Ni2Sb2Sm (P4/nmm) was studied in RPBE (remark: +1.15 eV on another face), where its RPBE adsorption energy difference ΔE_H − ΔE_CO equals 0.92 eV. Within RPBE, B2 LiMg (Pm-3m) (remark: +0.12 eV on another face) is found to have a RPBE adsorption energy difference ΔE_H − ΔE_CO of 0.41 eV.